DFT results

At the DFT (PBE) level, Cl substituting for Se in ZnAlInSe4 (I-4, #82) (1 in every 20 substituted) (remark: doubtful: the moment doesn't fit the electron count, so bands are partly filled on this k-mesh) shows a theoretical largest gap near EF of 1.123 eV and a theoretical energy gap between occupied and unoccupied states of 0.000 eV. At the PBE+D4 level, the (110) surface of rock-salt LuSe (Fm-3m) (8.0 Å film) shows a DOS within ~0.2 eV of EF of 0.568 states/eV per atom. According to r2SCAN meta-GGA, the (0001) facet of WMo2 (P-3m1, #164) (10.9 Å thick film) has a γ_surf of 3.3 J/m2. According to r2SCAN meta-GGA, marcasite-type RuAs2 (Pnnm) has a formation energy of -0.5 eV atom⁻¹. At the PBE+D3(BJ) level, Bi substituting for Nb in 1T-NbSe2 (P-3m1, #164) (25% Bi-doped) shows a DOS within ~0.4 eV of EF of 0.406 states/eV per atom. According to DFT-LDA, ZrGeO4 (I41/a) (remark: doubtful: it includes the strain energy of another functional's geometry) has a formation energy of -2.9 eV atom⁻¹. According to MACE-MPA-0 (machine-learned potential), In4GaTe5 (C2/m) has a frequency of the lowest Γ-point optical mode (negative values denote imaginary frequencies) of 41.61 1/cm. At the HSE06+D4 level, the (101) facet of defect stannite ZnGa2S4 (4.6 Å thick film) shows a theoretical Eg^dir of 3.158 eV. At the HSE06 hybrid DFT level, an isolated sheet of GeS shows a valence band maximum below the vacuum level of 4.6 eV. At the DFT (PBE) level, P substituting for C in Si3C2Ge (Imm2) (25% P) shows a DOS within ~0.4 eV of EF of 0.155 states/eV per atom. At the DFT (PBEsol) level, Pb substituting for Bi in NiAs-type NiBi (P63/mmc, #194) (1 in every 16 substituted) shows a substitutional energy of 0.2 eV. According to r2SCAN meta-GGA, the (100) facet of InGaAs2 (Pmn21, #31) (4.1 Å thick film) has a mean NN distance of 2.447 Å, a separation of the film's two opposite outermost atomic planes of 2.725 Å and a closest atom–atom distance of 2.394 Å.